hexagonal niobium(IV) selenide (No. 194) by optB86b-vdW (remark: doubtful) -> N(E) within ~0.4 eV of E$_{F}$ 0.715 states/eV per atom
monoclinic Hf$_{6}$C$_{5}$ (No. 12), neutral Hf-site vacancy (V$_{\mathrm{Hf}}$) (site 1 of 2), 33-atom supercell by PBEsol -> N(E) within ~0.4 eV of E$_{F}$ 0.266 states/eV per atom
GaBPAs (R3m) by r²SCAN -> N(E) within ~0.4 eV of E$_{F}$ 0.062 states/eV per atom
cubic Mo$_{6}$IrPt (No. 200) by WC -> N(E) within ~0.4 eV of E$_{F}$ 1.096 states/eV per atom